Computed values

SrRhAs [P63/mmc]
functional: HSE
theoretical band-gap energy: 0.00 eV

Zr4CN [Cmmm], +1% biaxial strain in the (010) plane
functional: PET-OMAD-S (machine-learned potential)
remark: without LO-TO splitting
highest-frequency Γ mode without LO–TO splitting: 603 cm^-1

CdZr3N4 [I4/mmm]
functional: GGA-PBEsol
elastic tensor component C33: 427.2 GPa
elastic tensor component C44: 119.8 GPa
isotropic Poisson ratio (VRH): 0.256
aggregate compressional wave velocity V_P: 7.453 km/s
transverse acoustic velocity v_T in polycrystalline form: 4.266 km/s
Debye temperature (elastic): 614.6 K

CaHgO2 [P63/mmc]
functional: HSE
theoretical band-gap energy: 3.88 eV

Pd2AgAs [Fm-3m]
functional: HSE
electronic density of states near the Fermi level (within about 0.2 eV): 0.311 states/eV per atom
avg. Fermi velocity v_F: 8.711 10⁵ m/s

Co4HfNbSi4 [Cmmm], uniaxial strain ∥ [100]: +0.8%
functional: r²SCAN
wavenumber of the lowest-lying optical phonon at the Brillouin zone centre (negative if imaginary): 116.7 cm^-1

LaAgAl6 [P4/mmm]
functional: PET-OMat-S (machine-learned potential)
arithmetic mean of the Voigt and Reuss shear moduli: 24.36 GPa
Hill Young's modulus E_H: 65.41 GPa
elastic tensor component C11: 101.5 GPa
elastic tensor component C12: 33.37 GPa
elastic tensor component C13: 68.41 GPa
elastic tensor component C33: 98.53 GPa

Li2Cu [I4/mmm]
functional: GGA-PBEsol
electronic density of states near the Fermi level (within about 0.2 eV): 0.375 states/eV per atom
avg. Fermi velocity v_F: 6.988 10⁵ m/s
isotropically averaged Drude plasma energy: 7.229 eV
free-carrier plasma energy in the ab plane: 7.720 eV
bare c-axis plasma frequency ω_p,c: 6.132 eV
direction-averaged resistivity scaling figure of merit (ρ_0λ): 8.265 10⁻¹⁶ Ω m²

Mg2ZnSSeTe [C2]
functional: MACE-MPA-0 (machine-learned potential)
arithmetic mean of the Voigt and Reuss shear moduli: 18.46 GPa
Hill Young's modulus E_H: 48.94 GPa
frequency of the highest optical mode at Γ in the computed cell: 298.6 cm^-1
E_mix (ref. Mg3SSeTe and Zn3SSeTe, both Imm2): -2.974 meV atom⁻¹
isotropic Poisson ratio (VRH): 0.325
aggregate compressional wave velocity V_P: 4.433 km/s

CaCu3Si [I4mm]
functional: LDA
electronic density of states near the Fermi level (within about 0.2 eV): 0.425 states/eV per atom

MgO [Fm-3m], -1% uniaxial strain along [001]
functional: G0W0+BSE
index of refraction at 589 nm (excitons included): 1.748
experimental value: unstrained MgO (Fm-3m): refractive index = 1.71 (infrared, 1-5 um)

CaScNi2Ga2 [P-3m1]
functional: HSE
wavenumber of the lowest-lying optical phonon at the Brillouin zone centre (negative if imaginary): 92.02 cm^-1

tetracyanoethylene (C6N4) [P21/c]
functional: HSE06+D3(BJ)
remark: without LO-TO splitting
highest-frequency Γ mode without LO–TO splitting: 2390 cm^-1

YLu3Al4 [Im-3m]
functional: r²SCAN-L
average volume per atom: 21.7 Å³/atom

Li2BaTiO4 [I-42m]
functional: r²SCAN
formation enthalpy: -2.87 eV/atom

PbYAgS2Se [Cmcm]
functional: PET-OMAD-S (machine-learned potential)
average volume per atom: 23.0 Å³/atom